HISS run on interstitial O in amorphous In-Ga-Zn-O with an In:Ga:Zn atomic ratio of 4:1:1, site hosting a peroxo group at defect charge 0, one O bound to two In (2.15, 2.37 Å) and the other to three In (2.15, 2.28, 2.38 Å) (remark: a learned potential made the glass; not checked against measurements, and a related check on crystals missed; a single hole may be bound too weakly; one site in one model; includes a lasting rearrangement of the glass) finished: transition level below conduction band (0/-1) = 0.92 eV, transition level below conduction band (-1/-2) = 1.55 eV, transition level above valence band (0/-1) = 2.17 eV, transition level above valence band (-1/-2) = 1.55 eV
DFT (r2SCAN) run on O interstitial defect in a low-density amorphous InGaZnO4 network (4.75 g cm⁻³), at a site where it rests at charge 0 as a peroxide ion, with O bonded to Ga at 1.90 Å, In at 2.28 Å, and O bonded to Zn at 2.15 Å, In at 2.25 Å, In at 2.26 Å (remark: a learned potential made the glass; not checked against measurements, and a related check on crystals missed; a single hole may be bound too weakly; one site in one model; includes a lasting rearrangement of the glass; a lower form of another sort isn't counted) finished: transition level below conduction band (0/-1) = 0.99 eV, transition level below conduction band (-1/-2) = 1.42 eV, transition level above valence band (0/-1) = 0.51 eV, transition level above valence band (-1/-2) = 0.08 eV